Simulation summary

formula; system; theory; remark; ordinary Hall coefficient for ω_cτ ≪ 1 at 295 K (R_H < 0 for electrons) [×10⁻¹⁰ m³/C]
L12 LuGa₃; DFT-r2SCAN optimised crystal structure; HSE06 + Boltzmann transport with a constant relaxation time; the same calculation in r2SCAN missed its lab check on Hall coefficients for a constant mean free path; -2.50